monoclinic SnGeB4O6F4 [#8] was studied in r2SCAN+rVV10, where its average nearest-neighbor distance around Sn (CN = 3) equals 2.278 Å and its average nearest-neighbor distance around Ge (CN = 3) equals 2.064 Å.

Within HSE06, monoclinic K2PbSnGeSe4 [#8] is found to have an average nearest-neighbor distance around Sn (CN = 3) of 2.738 Å and an average nearest-neighbor distance around Ge (CN = 3) of 2.577 Å.

triclinic Ba4Sn3SiGe4 [#1] was studied in r2SCAN, where its average nearest-neighbor distance around Sn (CN = 3) equals 2.818 Å.